Computed values

Task: estimate the r2SCAN+rVV10 result for Ti(0001) [P6_3/mmc] grown on CaGa4O7(110) [C2/c], lattice match 2.
Answer: minimum interfacial distance 1.99 angstrom and interface dipole potential 1.36 eV

Q: What does r2SCAN+rVV10 give for CuAu3(110) [Pm-3m] grown on Ba3P4(010) [Fdd2]?
A: The minimum interfacial distance is 2.19 angstrom and the interface dipole potential is 1.96 eV.

Task: estimate the r2SCAN+rVV10 result for Fm-3m Cu(100) on Fm-3m TbN(100).
Answer: minimum interfacial distance 2.05 angstrom and interface dipole potential 1.78 eV

Task: estimate the r2SCAN+rVV10 result for Pnnm PtGe2(010) on R-3m Ge4As2Te7(0001).
Answer: minimum interfacial distance 2.78 angstrom and interface dipole potential 0.290 eV

Q: What does r2SCAN+rVV10 give for Au(100) [Fm-3m] grown on PbZrO3(001) [Pbam]?
A: The minimum interfacial distance is 2.28 angstrom and the interface dipole potential is 1.30 eV.

Q: What does r2SCAN+rVV10 give for AuSn4(010) [Ccce] grown on BaTiO3(100) [P4mm]?
A: The minimum interfacial distance is 2.10 angstrom and the interface dipole potential is -0.132 eV.

Q: What does r2SCAN+rVV10 give for TiN(100) [Fm-3m] grown on Gd2O3(110) [Ia-3]?
A: The minimum interfacial distance is 2.10 angstrom and the interface dipole potential is 1.22 eV.

Q: What does r2SCAN+rVV10 give for Ta2B(101) [I4/mcm] grown on MgF2(100) [P4_2/mnm]?
A: The minimum interfacial distance is 2.01 angstrom and the interface dipole potential is -0.325 eV.